{"compound": "FrRb2Ag3Sb2", "space_group": "R-3m", "system": "neutral francium-on-rubidium antisite, calculated in a cell of 32 atoms", "method": "r²SCAN-L", "theoretical largest gap near E_F [eV]": 1.351, "theoretical energy of the lowest unoccupied state relative to the highest occupied state [eV]": 1.351}
{"compound": "Li3ClI2", "space_group": "Imm2", "system": "(100) surface, 6.4 Å slab", "method": "PBEsol", "E_vac − E_VBM [eV]": 6.42}
{"compound": "titanium digermanide (TiGe2)", "space_group": "P6_222", "method": "vdW-DF-cx", "remark": "doubtful: it includes the strain energy of another functional's geometry", "heat of formation [eV per atom]": -0.47}
{"compound": "VCuAl", "space_group": "I4mm", "system": "neutral interstitial hydrogen atom, 27-atom cell, μ_i = μ_i(pure element)", "method": "OFR2", "remark": "doubtful: it includes the strain energy of another functional's geometry", "E_f [eV]": -0.04}